First-principles data

Compound & System & Method & Remark & Segregation energy from a substitutional site in bulk TiSi2 (negative if bound) (most stable site) [eV] \\
\hline
Zn substitution for Ti at the (011) TB of C54 TiSi2 & area per solute 1.13 nm², axis convention a < b < c & RPBE & not checked against measurements & -0.59 \\